tetragonal HfAc$_2$N$_2$O$_2$ (I4/mmm)
functional: HSE
computed E$_{gap}$: 2.22 eV

hexagonal xenon (P6$_3$/mmc), at 1.5 GPa
functional: r2SCAN+D3(BJ)
electron band mass: 0.34 mₑ

orthorhombic Al$_3$InP$_4$ (Amm2), -2% biaxial strain in the (100) plane
functional: GGA-PBEsol
distance from P to its farthest first-shell neighbor: 2.486 Å
lattice strain Δd/d$_0$ of the (100) planes: 1.477 %

tetragonal ZnHg$_2$STe$_2$ (I-4m2)
functional: HSE
computed E$_{gap}$: 0.63 eV